DFT results

When Mg3Pd4 (R-3) is calculated with r²SCAN, the avg. Bader vol. (Mg) is 5.4 Å³ and the avg. Bader vol. (Pd) is 23.0 Å³. When MgPdTi6S12 (C2/m) is calculated with r²SCAN, the avg. Bader vol. (Mg) is 5.6 Å³, the avg. Bader vol. (Pd) is 16.4 Å³, the avg. Bader vol. (Ti) is 8.9 Å³ and the avg. Bader vol. (S) is 24.6 Å³. When TiTa4S8 (P63/mmc) is calculated with r²SCAN, the avg. Bader vol. (Ti) is 9.8 Å³, the avg. Bader vol. (Ta) is 13.2 Å³ and the avg. Bader vol. (S) is 22.0 Å³. We ran r²SCAN on Hf2ZrNiRh2Al3 (Amm2) and found that its avg. Bader vol. (Hf) is 13.9 Å³, its avg. Bader vol. (Zr) is 13.9 Å³, its avg. Bader vol. (Ni) is 24.6 Å³, its avg. Bader vol. (Rh) is 25.7 Å³ and its avg. Bader vol. (Al) is 10.2 Å³. When BaAu2Al3 (C2/m) is calculated with r²SCAN, the avg. Bader vol. (Ba) is 28.2 Å³, the avg. Bader vol. (Au) is 35.8 Å³ and the avg. Bader vol. (Al) is 11.4 Å³. We ran r²SCAN on FeCu3 (P4/mmm) and found that its avg. Bader vol. (Fe) is 11.5 Å³ and its avg. Bader vol. (Cu) is 11.7 Å³. When K2HgReCl8 (P2/m) is calculated with r2SCAN+rVV10, the avg. Bader vol. (K) is 21.3 Å³, the avg. Bader vol. (Hg) is 23.9 Å³, the avg. Bader vol. (Re) is 13.4 Å³ and the avg. Bader vol. (Cl) is 32.0 Å³. When AgAl3(BO3)4 (R32) is calculated with r²SCAN, the avg. Bader vol. (Ag) is 14.5 Å³, the avg. Bader vol. (Al) is 3.2 Å³, the avg. Bader vol. (B) is 1.4 Å³ and the avg. Bader vol. (O) is 12.4 Å³. When TlRuO4Cl (C2/m) is calculated with r2SCAN+rVV10, the avg. Bader vol. (Tl) is 19.6 Å³, the avg. Bader vol. (Ru) is 13.0 Å³, the avg. Bader vol. (Cl) is 31.2 Å³ and the avg. Bader vol. (O) is 16.5 Å³. When Ni9InSi2 (P4/mmm) is calculated with r²SCAN, the avg. Bader vol. (Ni) is 10.9 Å³, the avg. Bader vol. (In) is 13.8 Å³ and the avg. Bader vol. (Si) is 10.8 Å³. When Ba2Y2Bi2S (I4/mmm) is calculated with r2SCAN+rVV10, the avg. Bader vol. (Ba) is 33.4 Å³, the avg. Bader vol. (Y) is 17.7 Å³, the avg. Bader vol. (Bi) is 56.2 Å³ and the avg. Bader vol. (S) is 26.2 Å³. We ran r²SCAN on V3Ga (Cmcm) and found that its avg. Bader vol. (V) is 12.4 Å³ and its avg. Bader vol. (Ga) is 17.2 Å³. When FeRuPtGa (F-43m) is calculated with r²SCAN, the avg. Bader vol. (Fe) is 9.8 Å³, the avg. Bader vol. (Ru) is 16.0 Å³, the avg. Bader vol. (Pt) is 18.7 Å³ and the avg. Bader vol. (Ga) is 10.7 Å³. We ran r2SCAN+rVV10 on ScOBr (Pmmn) and found that its avg. Bader vol. (Sc) is 9.2 Å³, its avg. Bader vol. (O) is 14.3 Å³ and its avg. Bader vol. (Br) is 37.0 Å³. We ran r2SCAN+rVV10 on Hg2BrCl (I4mm) and found that its avg. Bader vol. (Hg) is 27.0 Å³, its avg. Bader vol. (Br) is 31.5 Å³ and its avg. Bader vol. (Cl) is 28.1 Å³. We ran r²SCAN on InGa (C2/m) and found that its avg. Bader vol. (In) is 24.7 Å³ and its avg. Bader vol. (Ga) is 20.5 Å³.